DFT results

We ran DFT-PBEsol on the fcc calcium(110) surface (film thickness 5.8 Å) and found that its E_vac − EF is 2.84 eV. Experimentally, Ca (Fm-3m) has a work function of 2.87 eV (photoelectric). When a neutral Pt vacancy (VPt) (next to 8 Pt and 4 Rh) in Rh3Pt5 (space group I4/mmm, No. 139) (Rh-rich chemical potentials, 32 atoms per supercell, biaxial ε∥ = -0.5% in (001)) is calculated with PET-OMAD-S (machine-learned potential), the defect formation enthalpy ΔHf is 1.19 eV. We ran DFT (LDA) on a sheet of Pt3S2Se4 (space group C2/m) (1 layer) (remark: doubtful: it includes the strain energy of another functional's geometry) and found that its formation energy from the elements is -0.31 eV/atom. When the (110) surface of zinc-blende GaN (space group F-43m) (9.5 Å film) is calculated with DFT-PBEsol, the electron affinity is 4.23 eV. In the lab, GaN (wurtzite, P63mc) shows an electron affinity of 4.1 eV (298 K). When a sheet of NbMoS4 (space group Cm) (1 layer) is calculated with DFT-r2SCAN, the electronic density of states near the Fermi level (within about 0.2 eV) is 0.438 states/eV per atom. When the (11-20) surface of MoN (space group P63/mmc) (4.2 Å film) is calculated with DFT (LDA) (remark: doubtful), the electronic density of states near the Fermi level (within about 0.2 eV) is 0.471 states/eV per atom. We ran DFT (LDA) on a nanosheet of Sb4SSe3Te2 (space group Cm, No. 8) (number of layers: 1) (remark: doubtful) and found that its electron affinity is 5.01 eV. We ran DFT-PBEsol on As substituting for S in a sheet of Al4Te2SeS (1 in 4) and found that its total magnetic moment per cell is 1 Bohr magnetons and its largest local spin magnetic moment μ_spin is 0.163 Bohr magnetons. We ran DFT-PBEsol on the (100) surface of WAs2 (space group C2/m) (4.0 Å film) and found that its surface energy γ is 1.41 J/m². When the (10-10) surface of MgZnSe2 (space group P63mc) (7.2 Å film) is calculated with DFT-PBE, the average distance from each atom to its closest neighbor is 2.455 angstrom, the film thickness t from the outermost nuclear positions is 6.977 angstrom and the shortest nearest-neighbor distance is 2.347 angstrom. When the cubic zirconium monocarbide(110) surface (film thickness 8.3 Å) is calculated with DFT-PBE (remark: doubtful: it includes the strain energy of another functional's geometry), the surface energy γ is 3.26 J/m². Experimentally, ZrC (Fm-3m) has a mean surface energy of 0.9 J/m². When a neutral C vacancy (site 5 of 6) in SnSiC2 (space group P3m1) (36-atom cell, from the pure elements) is calculated with DFT (LDA) (remark: doubtful: it includes the strain energy of another functional's geometry), the defect formation enthalpy ΔHf is 2.63 eV.